First-principles data

| crystal | symmetry | system | functional | remark | result |
|---|---|---|---|---|---|
| zinc-blende GaAs | F-43m | interstitial F, charge -1, no free-carrier scattering, 1e20 defects/cm³ | r2SCAN + T-matrix and Boltzmann transport | this method missed its lab check on dopants that give free carriers; the defect's scattering is probably a little low | relative decrease in lattice thermal conductivity κ_L at room temperature 43 %; increase in thermal resistivity at room temperature 18 m K/kW |
| gaseous MoCl2(NMe2)⁺ | - | triplet, cation of: dichloro(dimethylamido)molybdenum | PBE0-D3(BJ)//ωB97X-D3(BJ) | the singlet is spin-contaminated, so the true gap is probably about twice this | E_el(S = 0) − E_el(S = 1) 0.33 eV |